CCl3F (Pbca) by r2SCAN+rVV10 -> average Bader volume of C 4.9 Å3, average Bader volume of Cl 28.9 Å3, average Bader volume of F 14.6 Å3
orthorhombic Ag2ZnGa3 (Pmm2, no. 25) by r2SCAN meta-GGA -> bare plasma frequency ω_pl 7.57 eV, RMS Fermi velocity 11.0 ×10⁵ m/s, λ × ρ_0 10.1 ×10⁻¹⁶ Ω m², minimum plasma frequency 7.33 eV, largest intraband plasma frequency 7.93 eV, resistivity scaling figure of merit ρλ for the best axis 9.84 ×10⁻¹⁶ Ω m²